First-principles data

HSE06 on r²SCAN geometries run on amorphous In-Ga-Zn oxide (In:Ga:Zn = 2:3:1), Ga atom (bonded to 4 O; to 5 O without the defect; 2.26 Å from the defect) at an O vacancy (charge +2; the missing O was bonded to 1 In and 2 Ga; nearest metals In at 2.2 Å, Ga at 2.2 Å, Ga at 2.3 Å, In at 3.4 Å and Zn at 3.4 Å) (remark: such values missed their lab check; a learned potential made the glass) finished: quadrupole interaction constant C_Q of the ⁷¹Ga nucleus = 18.2 MHz
DFT-HSE06 run on diamond cubic Si (space group Fd-3m), B on Si's site next to interstitial Cr, charge +1, spin 2, about Cs symmetry, nucleus: Si with 4 Si at 2.36 to 2.42 Å and 1 Cr at 2.82 Å, 2.82 Å from the atom with the most spin, mean of 2 alike (remark: the isotropic part lacks core polarization) finished: isotropic hyperfine constant a(²⁹Si) = -3.25 MHz, ²⁹Si dipolar hyperfine coupling T (A∥ = a_iso + 2T) = -1.57 MHz